First-principles data

compound & case & functional & remark & average ECN of Y & average length of the bonds formed by yttrium [angstrom] & average net Bader charge per Y atom [e] & change in bond vectors far from the dopant atoms (mean) [angstrom] \\
\hline
free-standing La2O3 (0001) thin film of 6 cation layers (hexagonal, P-3m1) & clean 2×2 slab cell, 1 Y replacing La per 53 Å² cell, dopants in the surface cation layer, indices w.r.t. the 3.9 × 3.9 × 6.1 Å cell & r2SCAN+rVV10 & not checked against measurements & 5.7 & 2.373 & 2.21 & 0.02 \\